[r²SCAN+rVV10] RbTiTe2 (C2/c, no. 15): average Bader volume per Rb atom = 31.3 Å3, average Bader volume per Ti atom = 13.6 Å3, average Bader volume per Te atom = 53.5 Å3
[DFT (r2SCAN)] SrAgGe (P-6m2, no. 187): average Bader volume per Sr atom = 19.2 Å3, average Bader volume per Ag atom = 26.4 Å3, average Bader volume per Ge atom = 29.0 Å3
[DFT (r2SCAN)] Sr2CdRuO6 (C2/m, no. 12): average Bader volume per Sr atom = 16.5 Å3, average Bader volume per Cd atom = 13.3 Å3, average Bader volume per Ru atom = 9.2 Å3, average Bader volume per O atom = 13.2 Å3
[DFT (r2SCAN)] Eu2YbTaO6 (C2/m): average Bader volume per Eu atom = 17.6 Å3, average Bader volume per Yb atom = 12.5 Å3, average Bader volume per Ta atom = 8.9 Å3, average Bader volume per O atom = 13.6 Å3
[DFT (r2SCAN)] Cu2MgMnS4 (I-42m, no. 121): average Bader volume per Cu atom = 13.3 Å3, average Bader volume per Mg atom = 6.4 Å3, average Bader volume per Mn atom = 12.5 Å3, average Bader volume per S atom = 27.2 Å3
[DFT (r2SCAN)] CoRh2Ir (I4/mmm, no. 139): average Bader volume per Co atom = 9.8 Å3, average Bader volume per Rh atom = 13.7 Å3, average Bader volume per Ir atom = 15.8 Å3
[DFT (r2SCAN)] Li2RhGa (F-43m, no. 216): average Bader volume per Li atom = 3.2 Å3, average Bader volume per Rh atom = 26.8 Å3, average Bader volume per Ga atom = 19.2 Å3
[DFT (r2SCAN)] Sc2Hf3Fe2 (C2/m, no. 12): average Bader volume per Sc atom = 13.0 Å3, average Bader volume per Hf atom = 20.7 Å3, average Bader volume per Fe atom = 23.4 Å3